DFT results

Sc8Si (I4/mmm) was studied in mBEEF, where its ΔE_f equals -0.07 eV/atom.

Within MS0, trigonal ScTlSe2O8 (P-3m1) (remark: doubtful: it includes the strain energy of another functional's geometry) is found to have a ΔE_f of -1.45 eV/atom.

Within MS0, MgV3N (Pm-3m) is found to have a ΔE_f of -0.35 eV/atom.

Ga2TeS (P4/mmm) was studied in PET-OMAD-S (machine-learned potential), where its ΔE_f equals -0.25 eV/atom.